Computed values

am-InGaZnO4, Ga atom (bonded to 4 O; 3.40 Å from the defect) at an O vacancy holding two H (charge 0; as two H on metals; the missing O was bonded to 2 In, 1 Ga and 1 Zn; nearest metals In at 2.1 Å, Zn at 2.2 Å, Ga at 2.3 Å, In at 2.6 Å and Zn at 3.0 Å) by LAK on r²SCAN geometries (remark: such values missed their lab check; a learned potential made the glass; the sign means little, as η is near 1) -> quadrupole coupling C_Q of ⁷¹Ga 21.9 MHz
amorphous multicomponent oxide with In, Ga and Zn cations in a mole ratio of 1:2:1, Ga atom (bonded to 4 O at 1.81 to 1.87 Å), defect-free, quenched sample 3 by r²SCAN with semicore states (remark: such values missed their lab check; a learned potential made the glass) -> quadrupole coupling C_Q of ⁷¹Ga 21.9 MHz